formula & symmetry & system & theory & remark & result \\
\hline
Co4Pt & I4/m & (110) surface, 4.0 Å film & HSE06 & - & magnetic moment per atom 1.73 μB per atom \\
ordered Ga$_{0.625}$Al$_{0.375}$P$_{0.125}$As$_{0.875}$ & P1 & bismuth atom occupying an arsenic lattice site (site 6 of 7), 1 in 14 & r2SCAN+rVV10 & - & substitution energy E$_{sub}$ 1.68 eV \\
LaCu$_2$SnSb & P4/nmm & (110)-oriented surface, 4.4 Å film & PBEsol & doubtful & average DOS within approximately ±0.2 eV of the Fermi level 0.489 states/eV per atom \\
AuAlSe$_2$ & C2/m & - & LDA & - & atomic volume 22.0 Å3/atom \\
K2SrZn2Se2S2 & Cm & - & HSE03 & - & calculated energy gap 2.53 eV \\
ZrCo$_4$Ge$_6$ & I-42m & (001)-oriented surface, 12.8 Å film & HSE06 & - & average DOS within approximately ±0.2 eV of the Fermi level 0.287 states/eV per atom \\
Be$_2$Ru & P6$_3$/mmc & (10-10)-oriented surface, 7.5 Å film & HSE06 & - & work function Φ 4.41 eV \\
TiTaCo2Al4 & Pmm2 & neutral Co-on-Ta antisite, 32-atom cell, from the pure elements & r2SCAN+rVV10 & - & E$_f$ 0.05 eV \\